Relaxed structures from a DFT study of the reaction Al(CH3)3* → Al(CH3)2* + CH3* on Al/Ni-terminated NiAl(110) precovered with 2.1 PF3 per nm²

They can include metastable forms and reference structures, such as a clean host or a free molecule. Learned potentials proposed many of the starting structures, and made any amorphous part.

A slab (Al32F6Ni32P2), relaxed in rev-vdW-DF2 with the first 32 atoms held:
72
Lattice="9.9787 0 0 -3.3262 9.408 0 0 0 22.5" pbc="T T F"
Ni 0 0 6
Al 2.495 0 6
Ni 4.989 0 6
Al 7.484 0 6
Al -0.832 2.352 6
Ni 1.663 2.352 6
Al 4.158 2.352 6
Ni 6.652 2.352 6
Ni -1.663 4.704 6
Al 0.832 4.704 6
Ni 3.326 4.704 6
Al 5.821 4.704 6
Al -2.495 7.056 6
Ni 0 7.056 6
Al 2.495 7.056 6
Ni 4.989 7.056 6
Al 0.832 1.176 8.037
Ni 3.326 1.176 8.037
Al 5.821 1.176 8.037
Ni 8.316 1.176 8.037
Ni 0 3.528 8.037
Al 2.495 3.528 8.037
Ni 4.989 3.528 8.037
Al 7.484 3.528 8.037
Al -0.832 5.88 8.037
Ni 1.663 5.88 8.037
Al 4.158 5.88 8.037
Ni 6.653 5.88 8.037
Ni -1.663 8.232 8.037
Al 0.832 8.232 8.037
Ni 3.326 8.232 8.037
Al 5.821 8.232 8.037
Ni 1.663 2.352 10.008
Ni -1.658 4.712 10.022
Al 0.837 4.713 10.044
Al 2.49 7.046 10.043
Al -2.49 7.066 10.043
Ni 0 7.056 10.032
Ni 4.989 7.056 10.016
Al -0.837 9.4 10.044
Ni 1.658 9.401 10.022
Al 7.492 0.016 10.087
Ni 9.956 0.016 10.071
Al 9.132 2.339 10.084
Al 4.173 2.365 10.084
Ni 6.652 2.352 10.114
Ni 3.348 4.688 10.071
Al 5.813 4.688 10.087
Ni 3.312 1.146 11.959
Ni 0.014 3.559 11.959
Ni 1.666 5.879 11.977
Ni 6.68 5.914 11.96
Ni -1.666 8.233 11.977
Ni 3.299 8.198 11.96
Al 5.79 1.12 12.099
Al 0.875 1.186 12.113
Al 2.451 3.518 12.113
Al 7.514 3.584 12.099
Al 4.156 5.914 12.125
Al 5.822 8.198 12.125
Ni 8.317 1.18 12.235
Ni 4.988 3.524 12.235
Al -0.82 5.894 12.184
Al 0.82 8.218 12.184
P 8.433 1.198 14.317
P 4.871 3.506 14.317
F -0.167 0.878 15.039
F 3.492 3.825 15.039
F 5.186 2.17 15.115
F 8.118 2.534 15.115
F 7.535 0.228 15.184
F 5.768 4.476 15.184
